Computed values

DFT-r2SCAN run on Pb3Cu3(PO4)4 (C2/c) finished: elastic stiffness constant C11 = 138 GPa, elastic stiffness constant C12 = 38.7 GPa, elastic stiffness constant C13 = 61.4 GPa, elastic stiffness constant C22 = 98.7 GPa, elastic stiffness constant C23 = 43.1 GPa, elastic stiffness constant C33 = 122 GPa
DFT-HSE06 run on MgAl2(PO4)2(OH)2·8H2O (P-1) finished: computed minimum direct band gap = 7.06 eV, computed SOC-corrected band gap = 7.00 eV
DFT-r2SCAN run on Pd3Au2Zn (Cmmm) finished: elastic stiffness constant C11 = 264 GPa, elastic stiffness constant C12 = 79.5 GPa, elastic stiffness constant C13 = 146 GPa, elastic stiffness constant C22 = 254 GPa, elastic stiffness constant C23 = 157 GPa, elastic stiffness constant C33 = 180 GPa
DFT-r2SCAN run on C15 uranium dialuminide finished: 6d orbital population per U atom (occupied states) = 2.8, U 6d-band center vs. EF (occupied states) = -2.32 eV, 5f orbital population per U atom (occupied states) = 3.0, U 5f-band center vs. EF (occupied states) = -0.37 eV, 3p orbital population per Al atom (occupied states) = 1.9, Al 3p-band center vs. EF (occupied states) = -3.09 eV
DFT-r2SCAN run on Ca5LaAu6 (Cmmm) finished: ρλ along the worst axis = 14.8 ×10⁻¹⁶ Ω m²
r2SCAN+rVV10 run on CaLaO2I (P21/m) finished: mean atomic volume = 24.0 Å³/atom
r2SCAN+rVV10 run on Li3TlTiS4 (P-43m) finished: 6s orbital population per Tl atom (occupied states) = 1.9, centre of gravity of the occupied Tl 6s states with respect to the top of the valence band = -3.26 eV, 6p orbital population per Tl atom (occupied states) = 0.8, 3d orbital population per Ti atom (occupied states) = 2.8, 3p orbital population per S atom (occupied states) = 4.9, centre of gravity of the occupied S 3p states with respect to the top of the valence band = -1.28 eV
DFT-r2SCAN run on LaPt2CuGa2 (Cmmm) finished: 450 nm reflectance = 45 %, 550 nm reflectance = 54 %, 633 nm reflectance = 57 %, 650 nm reflectance = 58 %
DFT-r2SCAN run on Hf2Ni2Cu (Immm) finished: abs. cross section per particle volume (small sphere in water, 400–700 nm) = 15 μm²/μm³, abs. cross section per particle volume (small sphere in water, 700–1350 nm) = 4.7 μm²/μm³
DFT-r2SCAN run on BaPtIn4 (Pmma) finished: 5p orbital population per Ba atom (occupied states) = 5.9, Ba 5p-band center vs. EF (occupied states) = -14.19 eV, 5d orbital population per Pt atom (occupied states) = 9.0, Pt 5d-band center vs. EF (occupied states) = -3.74 eV, 5s orbital population per In atom (occupied states) = 1.2, In 5s-band center vs. EF (occupied states) = -5.53 eV
DFT-r2SCAN run on Sc2Mn3Si (P63/mmc) finished: magnetization = 0.34 T, spin polarization at EF = -8 %
DFT-r2SCAN run on Pd2Pt8Ge (C2/m) finished: density of electronic states at εF = 1.05 per eV per atom
DFT-r2SCAN run on Y2Zn (Pnma) finished: real permittivity ε′ at 633 nm = -4.4, absorptive part ε2 of the complex permittivity for 633 nm light = 18
DFT-r2SCAN run on YFe2B2C (I4/mmm) finished: mean interband ε″ (800–2500 nm) = 32
r2SCAN shifted to the HSE06 gap run on Ra3HgGe2O8 (P-3m1) finished: energy at which direct absorption first reaches 1 per micrometre = 3.52 eV, computed blueshift of the absorption onset from the bandgap = 0.28 eV, energy at which direct absorption first reaches 10 per micrometre = 4.15 eV, absorption coefficient at 589 nm from direct transitions = 0.00 per μm, η_max of an ideal 0.5 μm thick solar cell (direct transitions only) = 1.0 %
r2SCAN+rVV10 run on PdSnSe4 (P2/m) finished: ρλ along the worst axis = 266 ×10⁻¹⁶ Ω m²